Simulation summary

r²SCAN gives interfacial Ti at coincident Rh(111)/w-AlN(0001̄) (N-terminated) (one solute atom per 0.75 nm², with AlN strained -0.1% and -0.1% to fit a 4:3 surface-cell match at 30° rotation) (remark: not checked against measurements; an idealized interface, with no sites tried inside the AlN) an E_seg,min (from a bulk Rh substitutional site, negative if bound) of -0.98 eV. r²SCAN gives BAs (F-43m) (in tension along [221], other stresses relaxed) (remark: not checked against measurements) an ε_eng at peak tensile stress of 15 %. r²SCAN ΔSCF gives Ga on Mg's site next to a vacancy of O in MgO (Fm-3m) (charge -1, atom: O with 5 Mg at 1.96 to 2.09 Å and 1 Ga at 2.49 Å, 2.5 Å from the defect) (remark: such values missed their lab check; less sure, as charge may have moved towards the hole) an O 1s core-level binding energy shift from the defect-free crystal of -1.47 eV and a core-hole screening component of the oxygen 1s XPS chemical shift vs. the defect-free crystal of -0.53 eV. r²SCAN+rVV10 gives the band of the O-H stretch of weakly hydrogen-bonded OH bonded to Si (the higher in wavenumber of 2 such; one mode per cell) at the reacting site before the step O-H* + Ir(MeCp)(chd) → O-Ir(chd)* + MeCpH (chd = 1,3-cyclohexadiene) on (101) surface of α-cristobalite SiO₂ with 4.9 Q³ silanols/nm² (1.6 nm² per periodic cell) (remark: such values missed their lab check in r2SCAN+rVV10; rough for a hydrogen-bonded group) a Morse-corrected vibrational frequency of 3582 cm⁻¹. rev-vdW-DF2 gives N₂O on the Ir(111) surface at a hexafluoroacetylacetonate precoverage of 1.9 nm⁻² (1.61 nm² cell, hfac: hexafluoroacetylacetonate) (remark: this method missed its lab check on clean surfaces; the clean surface's cell may differ in width) a ΔΔE_ads vs. clean surface (positive = weaker binding) of 0.12 eV. HSE06+D3(BJ) predicts that an interstitial H defect in the near-interface region of an amorphous HfO₂/monolayer WS₂ stack (at a depth of 4.3 Å in amorphous HfO₂ from interface 1, bonded to 1 Hf + 1 O for q = +1 and to 2 Hf for q = -1) (remark: one site in one model; its depth differs with its charge) has a net spin magnetic moment in charge state -1 of 0.00 μ_B, a nearest-neighbour distance of the H atom (H–Hf), q = -1 of 1.886 Å and an IAO partial charge on H (charge state -1) of -0.32 e. r²SCAN+rVV10 gives the etch step (*O)2(*SiCl)SiCl → the surface without it + SiCl2(g) (SiCl2 leaving, with its neighbour's Cl; O inserted in two of its back bonds) on Cl/Si(100)-(2×1) with Cl-Si-Si-Cl dimers (A_cell = 1.18 nm²) (remark: its k-points omit Γ, so the gap may be too wide) a HOMO level of the slab before the etch step (E_vac = 0) of -6.19 eV and a vacuum-aligned LUMO level of the starting slab of -4.60 eV. r²SCAN ΔSCF on HSE06 geometries predicts that an In atom (bonded to 5 O at 2.07 to 2.48 Å and 1 N at 2.12 Å; bonded to the added N; 0.3 Å into the amorphous InGaZnO4 from the interface) at an O vacancy with added N (charge +1; 1.6 Å into the amorphous SiO2 from the interface) in a stack of amorphous SiO2 on amorphous InGaZnO4 (model 2) (remark: atoms' shifts narrowly missed their lab check; one small model of the interface) has an In 3d CLS vs. mean BE inside defect-free a-InGaZnO₄ of 0.44 eV. HSE06 on r²SCAN geometries gives an O atom (bonded to 2 In and 1 Ga; 3.15 Å from the defect) at interstitial H (charge -1; as a hydroxyl; nearest metals Ga at 2.5 Å, Ga at 2.6 Å, Ga at 2.6 Å, In at 2.8 Å and In at 2.8 Å) in amorphous In-Ga-Zn oxide (In:Ga:Zn = 3:2:1) (remark: such values missed their lab check; a learned potential made the glass; it may ionize in a larger cell; metals trap two of the electrons, and in HSE06 such forms are almost never as stable as charge +1; includes a lasting rearrangement of the glass) a ¹⁷O C_Q of 5.30 MHz. HSE06 on r²SCAN geometries predicts that an O atom (bonded to 3 In; 3.00 Å from the defect) at interstitial H (charge +1; as a hydroxyl; nearest metals In at 2.6 Å, Ga at 2.6 Å, In at 2.7 Å, In at 2.8 Å and In at 3.5 Å) in amorphous indium gallium oxide with an atomic In:Ga ratio of 2:1 (remark: such values missed their lab check; a learned potential made the glass) has a ¹⁷O C_Q of 2.82 MHz. r²SCAN + one-dimensional multiphonon theory with HSE06 coupling predicts that Sn on In's site next to W on In's site in InGaZnO4 (P2/m) (with its cations ordered, on the In site with 6 O neighbours at a mean 2.19 Å and the In site with 6 O neighbours at a mean 2.19 Å, net spin 1 μB at charge +3 and 2 μB at charge +2, in a metastable form at charge +2) (remark: the pair isn't bound at some charges; from an extrapolated curve; such values missed their lab check badly, and real capture can be far faster) has a direct NMP electron capture cross section, 300 K, charge state +3 of 4.9e-15 cm². r²SCAN + harmonic transition-state theory predicts that diffusion of interstitial Cl in WC (#187) (ground state Cl_C with the C atom pushed out, fast axis, weakly anisotropic, p(Cl₂) = 1 bar, infinite dilution, compound formation suppressed) (remark: not checked against measurements; the small cell strains the interstitial, raising its energy; the small cell strains the saddle, raising its energy; a lower path may have been missed) has a log10 P (permeability in atoms/m/s, T = 100 °C) of -164.8, a log10 P (permeability in atoms/m/s, T = 400 °C) of -83.4 and a log10 P (permeability in atoms/m/s, T = 800 °C) of -45.7.